Computed values

Q: What does DFT-PBEsol give for a slab cut parallel to the (001) plane of CoSi (cobalt monosilicide) (~9 Å thick, outermost Co replaced by Ru)?
A: The mean NN distance is 2.300 angstrom, the z_max − z_min of the atomic positions is 7.649 angstrom and the nearest-neighbour separation between a substitutional atom and the host film is 2.352 angstrom.

Q: What does DFT (r2SCAN) give for a slab cut parallel to the (001) plane of Sn (tin) (~9 Å thick, outermost Sn replaced by Si) (remark: doubtful)?
A: The work function Φ is 4.16 eV.

Task: estimate the AM05 result for Vac_Be^0 in wurtzite beryllium telluride (48-atom supercell, Be-rich conditions) (remark: doubtful: it includes the strain energy of another functional's geometry).
Answer: formation energy E_f 2.04 eV

Q: What does DFT-PBE give for a neutral Ga vacancy (site 4 of 4) in In2Ga4N3As3 (P3m1) (36-atom cell)?
A: The electronic DOS in a window of about ±0.4 eV centered on the Fermi energy is 0.239 states/eV per atom.

Task: estimate the hybrid DFT (HSE06) result for Cs2Se (Pnma).
Answer: computed maximum gap around the Fermi energy 2.795 eV and computed HOMO-LUMO gap 2.795 eV

Task: estimate the DFT-PBE result for P_Si (site 5 of 6) in MoSi3C4 (Cm, #8) (1 out of 12).
Answer: electronic DOS in a window of about ±0.4 eV centered on the Fermi energy 0.253 states/eV per atom

Q: What does DFT-PBEsol give for Br substituting for Se in OsSe2 (Pa-3) (1 in 16)?
A: The length of lattice vector a is 5.955 angstrom, the ⟨d⟩ from the doped site to its 4 NNs is 2.572 angstrom and the lattice volume change on a per-atom basis is 0.579 %.

Q: What does LAK give for Co_Ir in A15 Ti3Ir (1 out of 8) (remark: doubtful: it includes the strain energy of another functional's geometry)?
A: The substitution energy is 2.84 eV.

Q: What does PBE+D3(BJ) give for an atomically thin sheet of beta-lead(II) oxide (thickness of 2 layers)?
A: The mean NN distance is 2.245 angstrom, the z_max − z_min of the atomic positions is 8.644 angstrom and the average interlayer spacing is 5.917 angstrom.

Q: What does HSE06@PBE give for the rutile tin dioxide(110) surface (P4_2/mnm, #136) (13.5 Å thick film)?
A: The valence band maximum below the vacuum level is 8.86 eV.
In experiments on SnO2 (P42/mnm), the ionisation energy is 8.6 eV.

Q: What does MACE-MPA-0 (machine-learned potential) give for a (001)-oriented surface of MoP4 (molybdenum tetraphosphide) (C2/c, #15) (11.0 Å thick film)?
A: The γ_surf is 0.93 J m-2.

Q: What does DFT (r2SCAN) give for Cd4ZnHgTe6 (Pm, #6)?
A: The harmonic mean of the directional hole effective masses is 0.173 m0 and the ΔE_mix vs. Pm Cd2HgTe3 and Pm Cd2ZnTe3 is 2.423 meV per atom.

Q: What does PBEsol+D3(BJ) give for I substituting for Se in In2SeS (R3m) (1 in 7) (remark: doubtful: it includes the strain energy of another functional's geometry)?
A: The substitution energy is 0.51 eV.

Q: What does DFT-PBEsol give for H_i^0 in ordered Ta0.5Nb0.5C (R-3m, #166) (28-atom host supercell)?
A: The greatest distance moved by any host atom is 0.154 angstrom.

Task: estimate the DFT-PBE result for TaNSe (P4/nmm, #129).
Answer: electronic DOS in a window of about ±0.4 eV centered on the Fermi energy 0.103 states/eV per atom

Q: What does PBEsol+D3(BJ) give for As substituting for Se in Se (P3121) (1 in 27) (remark: doubtful: it includes the strain energy of another functional's geometry)?
A: The substitution energy is 0.07 eV.

Task: estimate the PET-OMAD-S (machine-learned potential) result for the orthorhombic platinum silicide(001) surface (Pnma, #62) (5.9 Å thick film).
Answer: γ_surf 1.62 J m-2

Task: estimate the DFT-PBE result for the ordered Zr0.5Ti0.5Si(100) surface (Pmn2_1, #31) (3.7 Å thick film).
Answer: γ_surf 1.88 J m-2

Q: What does DFT-PBE give for the (0001) surface of La3Y (P63/mmc) (6.0 Å film)?
A: The mean NN distance is 3.476 angstrom, the z_max − z_min of the slab's atomic positions is 2.822 angstrom and the closest atom–atom distance is 3.476 angstrom.

Task: estimate the rev-vdW-DF2 result for a sheet of SnO (Pmn21) (2 layers).
Answer: energy of cleavage 0.31 J m-2

Task: estimate the DFT-PBE result for SnGeSb4Te8 (P2/m).
Answer: E_form -0.02 eV atom⁻¹

Task: estimate the PBE+D3(BJ) result for an atomically thin sheet of ordered HfSe0.75S1.25 (Cm, #8) (thickness of 2 layers).
Answer: E_vac − E_CBM 5.22 eV

Task: estimate the optB88-vdW result for the YTi2Ga4(101) surface (I4/mmm, #139) (4.2 Å thick film) (remark: doubtful: it includes the strain energy of another functional's geometry).
Answer: γ_surf 1.49 J m-2

Task: estimate the DFT-PBE result for the (11-20) surface of Be2YN2Br (P-6m2) (7.8 Å film) (remark: doubtful: the cells may differ in a second way, such as a distortion that only some of them made, so their differences needn't come from the stated change).
Answer: valence band maximum below the vacuum level 3.64 eV

Q: What does DFT-PBEsol give for Ti_Nb (site 1 of 2) in KLiNb2O6 (C2, #5) (1 out of 6)?
A: The substitution energy is 1.29 eV.

Task: estimate the PET-OMat-S (machine-learned potential) result for AlB3N2AsP (Cm).
Answer: E_form -0.14 eV atom⁻¹

Task: estimate the HSE06@PBE result for the (100) surface of ZrO2 (P42/nmc) (9.0 Å film).
Answer: computed smallest valence-to-conduction band gap at the same k-point 4.902 eV
In experiments on ZrO2 (tetragonal, P42/nmc), the smallest direct gap is 5.87 eV (film, nanostructure, 5 nm layers in Al2O3 nanolaminate, Al2O3 absorption subtracted, optical transmission and reflection).

Q: What does DFT-PBE give for Br_S in 2H-LiNbS2 (6.25% Br doping) (remark: doubtful)?
A: The net spin magnetic moment per cell is 0.009 μB and the maximum atom-resolved spin moment is 0.002 μB.

Task: estimate the DFT-PBE result for Zn_Ga (next to 3 As and 1 Sb) in ordered GaAs0.5Sb0.5 (P3m1, #156) (1 out of 18) (remark: doubtful).
Answer: substitution energy 0.22 eV

Q: What does PET-OMAD-S (machine-learned potential) give for an atomically thin sheet of Sn4S4TeSe3 (remark: doubtful: the cell and its end members may not have kept one structure)?
A: The alloy formation energy referenced to the corresponding SnSSe and SnSTe sheets is 2.272 meV per atom.

Q: What does DFT-PBEsol give for Zr2CN (P4/nmm)?
A: The E_form is -1.49 eV atom⁻¹.

Task: estimate the DFT (LDA) result for the (001) surface of La2SO6 (C2/c) (12.1 Å film).
Answer: E_vac − E_CBM 1.09 eV